CdCu₂Zr (No. 225), on the lattice of ZrCu2Ga | r²SCAN (remark: without LO-TO splitting) | highest phonon wavenumber at q = 0 (without LO–TO splitting) 234 1/cm
ZnCu₂Y₂ (No. 71), on the lattice of Y2Pt2Zn | HSE03 | electronic DOS in a window of about ±0.2 eV centered on the Fermi energy 0.636 states/eV per atom
SnGe3S8 (P1) | HSE06 | average distance between Ge and its 4 nearest neighbours 2.229 Å
δ-AuSn (P63/mmc), +3% uniaxial strain along [1-100] | r²SCAN | lowest zone-center optical phonon frequency (negative if imaginary) 45.72 1/cm
IrSiS (No. 14) | GAM | mh* (harmonic average over directions) 0.359 mₑ
B₃N₂P (No. 119), at 12 GPa | PBEsol | average volume per atom 7.3 Å³/atom
VZrTa₃N₅ (No. 156), on the lattice of Ta3NbVN5 | PBEsol | electronic DOS in a window of about ±0.2 eV centered on the Fermi energy 0.222 states/eV per atom
Cu₃Ba₂S₅ (No. 65), +1% biaxial strain in the (001) plane | PBEsol | distance from S to its farthest first-shell neighbor 2.414 Å | out-of-plane strain normal to (001) -0.636 %
Cu₃KSe₂ (No. 164) | PBEsol | enthalpy of formation -0.37 eV atom⁻¹
Al₃PAsSb (No. 156) | r²SCAN | mh* (harmonic average over directions) 0.266 mₑ | polycrystalline shear modulus in the Voigt-Reuss-Hill approximation 41.59 GPa | Hill Young's modulus EH 104.4 GPa | second-order elastic constant C11 132.8 GPa | second-order elastic constant C12 42.11 GPa
IrNaF₆ (No. 166) | HSE06 | magnetic moment 0.25 Bohr magnetons per atom
Zn₂CuAu₂Hf (No. 12) | r²SCAN | electronic DOS in a window of about ±0.4 eV centered on the Fermi energy 0.446 states/eV per atom | frequency of the highest optical mode at Γ in the computed cell 200.6 1/cm
BaZnO₂ (barium zinc oxide) (No. 63), +3% biaxial strain in the (010) plane | rigid-ion Morse (force field) | E(ε) − E(0) 10.08 meV atom⁻¹ | avg. in-plane stress (+ = tension) 3.371 GPa
ScRbO₂ (No. 194), at 1.5 GPa | PBEsol | lowest zone-center optical phonon frequency (negative if imaginary) 72.30 1/cm
Mn₂MgSe₂Te (No. 44) | vdW-DF-C09 (remark: not the ground state) | mh* (harmonic average over directions) 0.325 mₑ | largest atomic spin magnetic moment 4.562 μB
Ta3VC4 (Pm-3m) | r2SCAN+rVV10 | computed bandgap 0.00 eV